| formula | system | method | remark | frequency up to which the spectral thermal conductivity integrates to 50% of κ_lat [THz] | phonon MFP at 50% thermal conductivity accumulation [nm] |
|---|---|---|---|---|---|
| 4H-carborundum | P interstitial (P_i), polytype 4H, defect charge +3, defect conc. 1E20/cm3, temp. 300 K, RTA, excl. free-carrier scattering | HSE06 (partly with r2SCAN force constants) + T-matrix and Boltzmann transport | the same calculation in r2SCAN missed its lab check on dopants that give free carriers; the defect's scattering is probably a little low; from a small supercell, whose images affect the defect strongly | 3.5 | 1400 |